Calculations on a surface Ru atom (bonded to H and 9 Ru, and to C of the adsorbate; level with the adsorbate-free surface's top heavy atom) beside intact adsorbed Mo(NtBu)2(NMe2)2 on pristine ruthenium (0001) substrate (coverage 0.63 per nm²) with r2SCAN on r2SCAN+rVV10 geometries (remark: partly dissociated, with a bond stretched by over 18%) yield a Bader charge of Ru (ground state) of 0.04 e and a Bader charge of Ru (with the core hole, counting its charge) of -0.24 e.